Simulation summary

formula  symmetry  system  method  remark  surface energy σ [J m-2]  experiment
orthorhombic Hf₂CrN₃  Immm  (001) facet, 18.4 Å thick  DFT (PBEsol)  -  2.93  -
RhPt4Al5  P4/m  (110) surface, 4.8 Å film  r2SCAN meta-GGA  -  1.79  -
orthorhombic ZrCoGe  Pnma  (001) facet, 7.1 Å thick  DFT (PBEsol)  -  2.61  -
MgHf4Zn  P4/mmm  (101) surface, 12.2 Å film  HSEsol  doubtful: it includes the strain energy of another functional's geometry  2.03  -
CaFe2Si2  I4/mmm  (101) surface, 7.2 Å film  r2SCAN meta-GGA  -  1.53  -
hexagonal Nb₄GaC₂P  P-6m2  (11-20) facet, 8.0 Å thick  HSE06 hybrid DFT  doubtful: it includes the strain energy of another functional's geometry  2.71  -
brookite TiO2  Pbca  (010) surface, 9.2 Å film  r2SCAN meta-GGA  -  1.16  TiO2 (brookite, Pbca): mean surface energy 1 J/m² (calorimetry)
tetragonal Ca₄La₂As₃O₂  I4/mmm  (101) facet, 13.3 Å thick  DFT (PBEsol)  -  0.82  -
rhombohedral In₃AlN₄  R-3m  (11-20) facet, 4.8 Å thick  MACE-MPA-0 (machine-learned potential)  -  1.53  -
tetragonal W₄Cr₅  I4/mmm  (110) facet, 12.6 Å thick  HSE06 hybrid DFT  doubtful: it includes the strain energy of another functional's geometry  3.49  -
rhombohedral GaAlP₂  R-3m  (11-20) facet, 9.6 Å thick  SG4  -  0.94  -
SrNiGe2  R-3m  (11-20) surface, 8.0 Å film  DFT (PBEsol)  -  0.98  -